Hg2Au2YMg in P-3m1; HSE; DOS near E_F (about ±0.2 eV): 0.384 states/eV per atom
Pd3CuSc4 in P4/mmm; DFT-LDA (remark: doubtful); DOS near E_F (about ±0.2 eV): 0.650 states/eV per atom
CuV3 in Cmmm, at 10 GPa; GGA-PBEsol; DOS near E_F (about ±0.2 eV): 0.850 states/eV per atom; avg. Fermi velocity v_F: 3.453 10⁵ m/s
AuTiZr in I4mm, on the lattice of ZrTiPd; HSE; DOS near E_F (about ±0.2 eV): 0.337 states/eV per atom; avg. Fermi velocity v_F: 4.997 10⁵ m/s
BiGeTe2 in R-3m; SCAN; DOS near E_F (about ±0.2 eV): 0.561 states/eV per atom; avg. Fermi velocity v_F: 9.597 10⁵ m/s
MgPd5 in Cmmm, at 4.5 GPa; TASK; DOS near E_F (about ±0.2 eV): 0.895 states/eV per atom
PtHf2Se6 in P-3m1, on the lattice of Hf2PtS6; optB88-vdW; DOS near E_F (about ±0.2 eV): 0.139 states/eV per atom
Al3Cu2Y in P6/mmm, +4.5% shear strain between [0001] and [11-20]; GGA-PBEsol; DOS near E_F (about ±0.2 eV): 0.270 states/eV per atom; strain energy: 8.584 meV per atom; shear stress τ: 3.750 GPa
AlZnCuNi in P4mm; HSE; DOS near E_F (about ±0.2 eV): 0.255 states/eV per atom; avg. Fermi velocity v_F: 10.66 10⁵ m/s
Pd2Mg3Sr in P6/mmm; GGA-PBEsol; DOS near E_F (about ±0.2 eV): 0.415 states/eV per atom; VRH shear modulus G: 28.86 GPa; isotropic Young's modulus in the Voigt–Reuss–Hill (VRH) scheme: 74.15 GPa; C11: 83.34 GPa; C12: 33.18 GPa; C13: 45.11 GPa
AgPtZn2 in P4/mmm; HSE; DOS near E_F (about ±0.2 eV): 0.229 states/eV per atom
Nb2WC3 in Amm2, on the lattice of WMo2C3; GGA-PBEsol; DOS near E_F (about ±0.2 eV): 0.570 states/eV per atom; direction-averaged Drude plasma frequency: 4.807 eV; ρ_0λ averaged over transport directions: 9.241 10⁻¹⁶ Ω m²
Ti2BN in Cmcm, +1.5% shear strain between [100] and [010]; BLYP; DOS near E_F (about ±0.2 eV): 0.373 states/eV per atom
PbMgSi2Sb4 in I-4, on the lattice of MgCdSi2Sb4; TASK; DOS near E_F (about ±0.2 eV): 0.106 states/eV per atom
AlNiTi4 in I422; r²SCAN; DOS near E_F (about ±0.2 eV): 1.343 states/eV per atom; direction-averaged Drude plasma frequency: 2.407 eV; in-plane Drude plasma frequency: 1.913 eV; c-axis Drude plasma frequency: 3.171 eV; ρ_0λ averaged over transport directions: 15.10 10⁻¹⁶ Ω m²; basal-plane resistivity scaling figure of merit (ρ_0λ): 20.56 10⁻¹⁶ Ω m²
Ge3Sn in P-4m2; optPBE-vdW; DOS near E_F (about ±0.2 eV): 0.078 states/eV per atom
Ag2BeGeTe4 in I-42m; r2SCAN+rVV10; DOS near E_F (about ±0.2 eV): 0.168 states/eV per atom
CdO in Fm-3m, +1.6% biaxial strain in the (001) plane, other dimensions held; WC; DOS near E_F (about ±0.2 eV): 0.240 states/eV per atom; avg. Fermi velocity v_F: 2.219 10⁵ m/s
AlZn3 in C2/m, +1% biaxial strain in the (010) plane; r2SCAN+D4; DOS near E_F (about ±0.2 eV): 0.274 states/eV per atom; avg. Fermi velocity v_F: 13.86 10⁵ m/s
TiZrHf2N4 in Cmmm; r²SCAN (remark: doubtful: the k-mesh, or the interpolation on it, may be too coarse); DOS near E_F (about ±0.2 eV): 0.380 states/eV per atom
TaAlCu4 in F-43m; r2SCAN+rVV10; DOS near E_F (about ±0.2 eV): 0.836 states/eV per atom
RhYLaGe in Amm2; MS-B86bl; DOS near E_F (about ±0.2 eV): 0.680 states/eV per atom; avg. Fermi velocity v_F: 3.124 10⁵ m/s
RhSrGe3 in I4mm; rev-vdW-DF2; DOS near E_F (about ±0.2 eV): 0.354 states/eV per atom
TiNi5P in P4/mmm; LDA (VWN); DOS near E_F (about ±0.2 eV): 0.523 states/eV per atom